We ran r2SCAN-D4//ωB97X-D3(BJ) on gaseous CoF2(NH2) (name: amidodifluorocobalt) (remark: not checked against measurements; a structure keeps a stray imaginary mode; not a one-electron transition, so may not be a spectrum's first strong band) and found that its E(neutral) − E(anion) at the anion's equilibrium geometry is 2.77 eV.
We ran B2GP-PLYP-D3(BJ)//ωB97X-D3(BJ) on gaseous GeHMe2Cl (name: chlorodimethylgermane) (remark: not checked against measurements; the ion is at best metastable) and found that its E(neutral) − E(anion) at the anion's equilibrium geometry is 2.04 eV.
We ran PBE0-D3(BJ)//ωB97X-D3(BJ) on gaseous HfF4(NMe3) (name: tetrafluoro(trimethylamine)hafnium) (remark: not checked against measurements; the ion is at best metastable) and found that its E(neutral) − E(anion) at the anion's equilibrium geometry is 1.42 eV.
We ran ωB97M-V//ωB97X-D3(BJ) on gaseous CF3Br (name: bromotrifluoromethane) (remark: not checked against measurements; spin-contaminated) and found that its E(neutral) − E(anion) at the anion's equilibrium geometry is 3.09 eV.
When gaseous Ti(OiPr) (name: isopropoxotitanium) is calculated with r2SCAN-D4//ωB97X-D3(BJ) (remark: not checked against measurements), the E(neutral) − E(anion) at the anion's equilibrium geometry is 0.62 eV.
When gaseous CHF2Cl (name: chlorodifluoromethane) is calculated with B2GP-PLYP-D3(BJ)//ωB97X-D3(BJ) (remark: not checked against measurements; not a one-electron transition, so may not be a spectrum's first strong band), the VDE (anion optimizes to a loose complex of fragments) is 4.10 eV.
When gaseous AlMe2(Me-amd) (name: (N,N'-dimethylacetamidinato)dimethylaluminium) is calculated with ωB97M-V//ωB97X-D3(BJ) (remark: not checked against measurements; the ion is at best metastable), the E(neutral) − E(anion) at the anion's equilibrium geometry is 0.42 eV.
When gaseous ZrMe (name: methylzirconium) is calculated with CCSD(T)//ωB97X-D3(BJ) (remark: not checked against measurements; spin-contaminated), the E(neutral) − E(anion) at the anion's equilibrium geometry is 0.77 eV.
We ran CCSD(T)//ωB97X-D3(BJ) on gaseous Ru(Me-amd) (name: (N,N'-dimethylacetamidinato)ruthenium) (remark: not checked against measurements) and found that its E(neutral) − E(anion) at the anion's equilibrium geometry is 0.71 eV.
We ran ωB97M-V//ωB97X-D3(BJ) on gaseous Mn(CO)3 (name: tricarbonylmanganese) (remark: not checked against measurements; the double hybrid and the other functionals disagree; a ground state's spin is unsure; spin-contaminated) and found that its E(neutral) − E(anion) at the anion's equilibrium geometry is 1.53 eV.
We ran B2GP-PLYP-D3(BJ)//ωB97X-D3(BJ) on gaseous CoH(chd) (name: (1,3-cyclohexadiene)hydridocobalt) (remark: not checked against measurements; a ground state's spin is unsure) and found that its E(neutral) − E(anion) at the anion's equilibrium geometry is 1.27 eV.
When gaseous Ni(CO)2(NMe3) (name: dicarbonyl(trimethylamine)nickel) is calculated with B2GP-PLYP-D3(BJ)//ωB97X-D3(BJ) (remark: not checked against measurements; the double hybrid and the other functionals disagree; spin-contaminated; more diffuse functions might bind the anion more; the ion is at best metastable), the E(neutral) − E(anion) at the anion's equilibrium geometry is -1.90 eV.
We ran r2SCAN-D4//ωB97X-D3(BJ) on gaseous OsCl (name: osmium monochloride) (remark: not checked against measurements) and found that its E(neutral) − E(anion) at the anion's equilibrium geometry is 2.31 eV.
We ran B2GP-PLYP-D3(BJ)//ωB97X-D3(BJ) on gaseous MoOCl(NH2) (name: amidochlorooxomolybdenum) (remark: not checked against measurements) and found that its E(neutral) − E(anion) at the anion's equilibrium geometry is 1.57 eV.
When gaseous NiS (name: nickel monosulfide) is calculated with PBE0-D3(BJ)//ωB97X-D3(BJ) (remark: not checked against measurements; the double hybrid and the other functionals disagree; a ground state's spin is unsure; not a one-electron transition, so may not be a spectrum's first strong band), the E(neutral) − E(anion) at the anion's equilibrium geometry is 1.78 eV.
We ran ωB97M-V//ωB97X-D3(BJ) on gaseous CuCp(NMe3) (name: (cyclopentadienyl)(trimethylamine)copper) (remark: not checked against measurements; the ion is at best metastable) and found that its VDE (anion optimizes to a loose complex of fragments) is 1.30 eV.
When gaseous SiH2FCl (name: chlorofluorosilane) is calculated with PBE0-D3(BJ)//ωB97X-D3(BJ) (remark: not checked against measurements; the ion is at best metastable), the E(neutral) − E(anion) at the anion's equilibrium geometry is 2.33 eV.
We ran PBE0-D3(BJ)//ωB97X-D3(BJ) on gaseous (CH2SiCl2)2 (name: 1,1,3,3-tetrachloro-1,3-disilacyclobutane) (remark: not checked against measurements) and found that its E(neutral) − E(anion) at the anion's equilibrium geometry is 2.83 eV.
We ran PBE0-D3(BJ)//ωB97X-D3(BJ) on gaseous HfF4(OMe2) (name: (dimethyl ether)tetrafluorohafnium) (remark: not checked against measurements; the ion is at best metastable) and found that its E(neutral) − E(anion) at the anion's equilibrium geometry is 1.70 eV.
When gaseous Ir(CO)3(NO) (name: tricarbonyl(nitrosyl)iridium) is calculated with ωB97M-V//ωB97X-D3(BJ) (remark: not checked against measurements; spin-contaminated), the E(neutral) − E(anion) at the anion's equilibrium geometry is 2.48 eV.
We ran ωB97M-V//ωB97X-D3(BJ) on gaseous MoOCl(NEt2) (name: chloro(diethylamido)oxomolybdenum) (remark: not checked against measurements) and found that its E(neutral) − E(anion) at the anion's equilibrium geometry is 1.49 eV.
When gaseous Ru(allyl)2 (name: bis(allyl)ruthenium) is calculated with ωB97M-V//ωB97X-D3(BJ) (remark: not checked against measurements), the E(neutral) − E(anion) at the anion's equilibrium geometry is 1.26 eV.
We ran PBE0-D3(BJ)//ωB97X-D3(BJ) on gaseous Fe(acac) (name: (acetylacetonato)iron) (remark: not checked against measurements) and found that its E(neutral) − E(anion) at the anion's equilibrium geometry is 0.65 eV.
We ran CCSD(T)//ωB97X-D3(BJ) on gaseous TiCl3(NHMe) (name: trichloro(methylamido)titanium) (remark: not checked against measurements; a large triples correction) and found that its E(neutral) − E(anion) at the anion's equilibrium geometry is 2.40 eV.
We ran ωB97M-V//ωB97X-D3(BJ) on gaseous C2F5CH=CH2 (name: 3,3,4,4,4-pentafluoro-1-butene) (remark: not checked against measurements; the ion is at best metastable) and found that its anion VDE (highly stretched anion) is 2.10 eV.
We ran PBE0-D3(BJ)//ωB97X-D3(BJ) on gaseous InMe3(thf) (name: trimethyl(tetrahydrofuran)indium) (remark: not checked against measurements; the ion is at best metastable) and found that its VDE (anion optimizes to a loose complex of fragments) is 1.13 eV.
When gaseous RhOBr2 (name: dibromooxorhodium) is calculated with B2GP-PLYP-D3(BJ)//ωB97X-D3(BJ) (remark: not checked against measurements; spin-contaminated), the E(neutral) − E(anion) at the anion's equilibrium geometry is 4.46 eV.
When gaseous SiF3(NEt2) (name: (diethylamino)trifluorosilane) is calculated with ωB97M-V//ωB97X-D3(BJ) (remark: not checked against measurements; the ion is at best metastable), the E(neutral) − E(anion) at the anion's equilibrium geometry is 1.61 eV.
We ran PBE0-D3(BJ)//ωB97X-D3(BJ) on gaseous Ru(allyl) (name: (allyl)ruthenium) (remark: not checked against measurements; a ground state's spin is unsure; lacks the spin-orbit correction; not a one-electron transition, so may not be a spectrum's first strong band) and found that its E(neutral) − E(anion) at the anion's equilibrium geometry is 0.37 eV.
We ran r2SCAN-D4//ωB97X-D3(BJ) on gaseous Co(CO)(NO)(PF3) (name: carbonyl(nitrosyl)(trifluorophosphine)cobalt) (remark: not checked against measurements; an electronic state is unsure) and found that its E(neutral) − E(anion) at the anion's equilibrium geometry is 2.56 eV.
When gaseous C2H3Cl (name: chloroethylene) is calculated with CCSD(T)//ωB97X-D3(BJ) (remark: not checked against measurements; not a one-electron transition, so may not be a spectrum's first strong band; the ion is at best metastable), the VDE (anion optimizes to a loose complex of fragments) is 3.86 eV.
When gaseous Fe(CO) (name: carbonyliron) is calculated with CCSD(T)//ωB97X-D3(BJ) (remark: not checked against measurements), the E(neutral) − E(anion) at the anion's equilibrium geometry is 1.14 eV.